DFT results

Formula & Space group & Functional & Result \\
\hline
orthorhombic InMnS₃Ti & #63 & r²SCAN & Mn 3d projected DOS at the Fermi level (states/eV per Mn atom) 0.25; In 5s projected DOS at the Fermi level (states/eV per In atom) 0.055; In 5p projected DOS at the Fermi level (states/eV per In atom) 0.15; Ti 3d projected DOS at the Fermi level (states/eV per Ti atom) 1.29; S 3p projected DOS at the Fermi level (states/eV per S atom) 0.072 \\
orthorhombic PtSc₂Si & #38 & r²SCAN & Sc 3d projected DOS at the Fermi level (states/eV per Sc atom) 0.49; Pt 5d projected DOS at the Fermi level (states/eV per Pt atom) 0.14; Si 3p projected DOS at the Fermi level (states/eV per Si atom) 0.39 \\
monoclinic Ca₂MgO₆Sb & #14 & r²SCAN & Ca 3d projected DOS at the Fermi level (states/eV per Ca atom) 0.055; Sb 5s projected DOS at the Fermi level (states/eV per Sb atom) 0.003; Sb 5p projected DOS at the Fermi level (states/eV per Sb atom) 0.005; O 2p projected DOS at the Fermi level (states/eV per O atom) 0.72 \\
Er3Pt2Ga9 & Immm & r²SCAN & Er 5d projected DOS at the Fermi level (states/eV per Er atom) 0.49; Pt 5d projected DOS at the Fermi level (states/eV per Pt atom) 0.16; Ga 4s projected DOS at the Fermi level (states/eV per Ga atom) 0.035; Ga 4p projected DOS at the Fermi level (states/eV per Ga atom) 0.16 \\
orthorhombic Ca₂NiSn₆ & #38 & r²SCAN & Ca 3d projected DOS at the Fermi level (states/eV per Ca atom) 0.34; Ni 3d projected DOS at the Fermi level (states/eV per Ni atom) 0.44; Sn 5s projected DOS at the Fermi level (states/eV per Sn atom) 0.037; Sn 5p projected DOS at the Fermi level (states/eV per Sn atom) 0.37 \\
TiNi2Cu & Pmmn & r²SCAN & Ti 3d projected DOS at the Fermi level (states/eV per Ti atom) 0.75; Ni 3d projected DOS at the Fermi level (states/eV per Ni atom) 0.36; Cu 3d projected DOS at the Fermi level (states/eV per Cu atom) 0.13 \\
Pt2BiTe & P-6m2 & r²SCAN & Pt 5d projected DOS at the Fermi level (states/eV per Pt atom) 0.49; Bi 6s projected DOS at the Fermi level (states/eV per Bi atom) 0.092; Bi 6p projected DOS at the Fermi level (states/eV per Bi atom) 0.29; Te 5s projected DOS at the Fermi level (states/eV per Te atom) 0.027; Te 5p projected DOS at the Fermi level (states/eV per Te atom) 0.73 \\
orthorhombic Se₃Th₂ & #62 & r2SCAN+rVV10 & Th 6d projected DOS at the Fermi level (states/eV per Th atom) 0.63; Th 5f projected DOS at the Fermi level (states/eV per Th atom) 0.36; Se 4p projected DOS at the Fermi level (states/eV per Se atom) 0.047 \\
rhombohedral In₆Na₂Tl & #166 & r²SCAN & Tl 6s projected DOS at the Fermi level (states/eV per Tl atom) 0.087; Tl 6p projected DOS at the Fermi level (states/eV per Tl atom) 0.24; In 5s projected DOS at the Fermi level (states/eV per In atom) 0.084; In 5p projected DOS at the Fermi level (states/eV per In atom) 0.40 \\
tetragonal Bi₂RhTi₄ & #140 & r²SCAN & Ti 3d projected DOS at the Fermi level (states/eV per Ti atom) 0.55; Rh 4d projected DOS at the Fermi level (states/eV per Rh atom) 0.24; Bi 6s projected DOS at the Fermi level (states/eV per Bi atom) 0.002; Bi 6p projected DOS at the Fermi level (states/eV per Bi atom) 0.051 \\
hexagonal AuIn₂La₆ & #189 & r²SCAN & La 5d projected DOS at the Fermi level (states/eV per La atom) 1.01; La 4f projected DOS at the Fermi level (states/eV per La atom) 0.12; Au 5d projected DOS at the Fermi level (states/eV per Au atom) 0.058; In 5s projected DOS at the Fermi level (states/eV per In atom) 0.048; In 5p projected DOS at the Fermi level (states/eV per In atom) 0.61 \\
hexagonal La₂Sc & #189 & r²SCAN & La 5d projected DOS at the Fermi level (states/eV per La atom) 1.06; La 4f projected DOS at the Fermi level (states/eV per La atom) 0.16; Sc 3d projected DOS at the Fermi level (states/eV per Sc atom) 1.43 \\
hexagonal C₂GaHf₄Sb & #187 & r²SCAN & Hf 5d projected DOS at the Fermi level (states/eV per Hf atom) 0.43; Ga 4s projected DOS at the Fermi level (states/eV per Ga atom) 0.020; Ga 4p projected DOS at the Fermi level (states/eV per Ga atom) 0.17; C 2p projected DOS at the Fermi level (states/eV per C atom) 0.066; Sb 5s projected DOS at the Fermi level (states/eV per Sb atom) 0.024; Sb 5p projected DOS at the Fermi level (states/eV per Sb atom) 0.57 \\
Mg4Zn3 & R-3 & r²SCAN & Zn 3d projected DOS at the Fermi level (states/eV per Zn atom) 0.004 \\
ScPdAgZn & F-43m & r²SCAN & Sc 3d projected DOS at the Fermi level (states/eV per Sc atom) 0.96; Pd 4d projected DOS at the Fermi level (states/eV per Pd atom) 0.17; Ag 4d projected DOS at the Fermi level (states/eV per Ag atom) 0.054; Zn 3d projected DOS at the Fermi level (states/eV per Zn atom) 0.006 \\
GdNiGe2 & Cmcm & r²SCAN & Gd 5d projected DOS at the Fermi level (states/eV per Gd atom) 0.44; Gd 4f projected DOS at the Fermi level (states/eV per Gd atom) 0.049; Ni 3d projected DOS at the Fermi level (states/eV per Ni atom) 0.46; Ge 4s projected DOS at the Fermi level (states/eV per Ge atom) 0.055; Ge 4p projected DOS at the Fermi level (states/eV per Ge atom) 0.22 \\
hexagonal Al₂Pd₄YZr & #187 & r²SCAN & Y 4d projected DOS at the Fermi level (states/eV per Y atom) 0.72; Zr 4d projected DOS at the Fermi level (states/eV per Zr atom) 1.09; Pd 4d projected DOS at the Fermi level (states/eV per Pd atom) 0.16; Al 3p projected DOS at the Fermi level (states/eV per Al atom) 0.83 \\
tetragonal NbPt₃Si₄Y₂ & #115 & r²SCAN & Y 4d projected DOS at the Fermi level (states/eV per Y atom) 0.35; Nb 4d projected DOS at the Fermi level (states/eV per Nb atom) 1.16; Pt 5d projected DOS at the Fermi level (states/eV per Pt atom) 0.18; Si 3p projected DOS at the Fermi level (states/eV per Si atom) 0.16 \\
tetragonal Hf₂Rh & #139 & r²SCAN & Hf 5d projected DOS at the Fermi level (states/eV per Hf atom) 0.55; Rh 4d projected DOS at the Fermi level (states/eV per Rh atom) 0.62 \\
BaAu4In & C2/m & r²SCAN & Ba 5d projected DOS at the Fermi level (states/eV per Ba atom) 0.38; Au 5d projected DOS at the Fermi level (states/eV per Au atom) 0.064; In 5s projected DOS at the Fermi level (states/eV per In atom) 0.12; In 5p projected DOS at the Fermi level (states/eV per In atom) 0.40 \\
orthorhombic Ge₄Sr₃Zn₄ & #71 & r²SCAN & Sr 4d projected DOS at the Fermi level (states/eV per Sr atom) 0.19; Zn 3d projected DOS at the Fermi level (states/eV per Zn atom) 0.006; Ge 4s projected DOS at the Fermi level (states/eV per Ge atom) 0.023; Ge 4p projected DOS at the Fermi level (states/eV per Ge atom) 0.22 \\
MnCo3As4 & P2/m & r²SCAN & Mn 3d projected DOS at the Fermi level (states/eV per Mn atom) 0.31; Co 3d projected DOS at the Fermi level (states/eV per Co atom) 0.53; As 4s projected DOS at the Fermi level (states/eV per As atom) 0.043; As 4p projected DOS at the Fermi level (states/eV per As atom) 0.25 \\
tetragonal AgAs₃Ba₂Pt₄ & #115 & r²SCAN & Ba 5d projected DOS at the Fermi level (states/eV per Ba atom) 0.36; Pt 5d projected DOS at the Fermi level (states/eV per Pt atom) 0.41; Ag 4d projected DOS at the Fermi level (states/eV per Ag atom) 0.062; As 4s projected DOS at the Fermi level (states/eV per As atom) 0.047; As 4p projected DOS at the Fermi level (states/eV per As atom) 0.46 \\
Co3Ge & Pm-3m & r²SCAN & Co 3d projected DOS at the Fermi level (states/eV per Co atom) 0.72; Ge 4s projected DOS at the Fermi level (states/eV per Ge atom) 0.078; Ge 4p projected DOS at the Fermi level (states/eV per Ge atom) 0.29 \\
orthorhombic CoMn₂Pt₅ & #55 & r²SCAN & Mn 3d projected DOS at the Fermi level (states/eV per Mn atom) 0.27; Co 3d projected DOS at the Fermi level (states/eV per Co atom) 0.36; Pt 5d projected DOS at the Fermi level (states/eV per Pt atom) 0.41 \\
tetragonal Ba₂Ge₄PdZn₃ & #115 & r²SCAN & Ba 5d projected DOS at the Fermi level (states/eV per Ba atom) 0.38; Pd 4d projected DOS at the Fermi level (states/eV per Pd atom) 0.39; Zn 3d projected DOS at the Fermi level (states/eV per Zn atom) 0.014; Ge 4s projected DOS at the Fermi level (states/eV per Ge atom) 0.040; Ge 4p projected DOS at the Fermi level (states/eV per Ge atom) 0.48 \\
hexagonal CrSb₅U₃ & #193 & r²SCAN & U 6d projected DOS at the Fermi level (states/eV per U atom) 0.24; U 5f projected DOS at the Fermi level (states/eV per U atom) 1.17; Cr 3d projected DOS at the Fermi level (states/eV per Cr atom) 0.44; Sb 5s projected DOS at the Fermi level (states/eV per Sb atom) 0.020; Sb 5p projected DOS at the Fermi level (states/eV per Sb atom) 0.28 \\
Ca2AuZn3Ge4 & P-4m2 & r²SCAN & Ca 3d projected DOS at the Fermi level (states/eV per Ca atom) 0.22; Au 5d projected DOS at the Fermi level (states/eV per Au atom) 0.13; Zn 3d projected DOS at the Fermi level (states/eV per Zn atom) 0.014; Ge 4s projected DOS at the Fermi level (states/eV per Ge atom) 0.044; Ge 4p projected DOS at the Fermi level (states/eV per Ge atom) 0.38 \\
Ag5S & Cmmm & r²SCAN & Ag 4d projected DOS at the Fermi level (states/eV per Ag atom) 0.027; S 3p projected DOS at the Fermi level (states/eV per S atom) 0.22 \\
orthorhombic La₃Rh₂Sn₇ & #65 & r²SCAN & La 5d projected DOS at the Fermi level (states/eV per La atom) 0.60; La 4f projected DOS at the Fermi level (states/eV per La atom) 0.12; Rh 4d projected DOS at the Fermi level (states/eV per Rh atom) 0.53; Sn 5s projected DOS at the Fermi level (states/eV per Sn atom) 0.054; Sn 5p projected DOS at the Fermi level (states/eV per Sn atom) 0.34 \\
tetragonal Mg₄Rh₅Ta & #123 & r²SCAN & Ta 5d projected DOS at the Fermi level (states/eV per Ta atom) 0.48; Rh 4d projected DOS at the Fermi level (states/eV per Rh atom) 0.43 \\
tetragonal Pd₉ScZr₂ & #123 & r²SCAN & Sc 3d projected DOS at the Fermi level (states/eV per Sc atom) 0.13; Zr 4d projected DOS at the Fermi level (states/eV per Zr atom) 0.19; Pd 4d projected DOS at the Fermi level (states/eV per Pd atom) 0.022 \\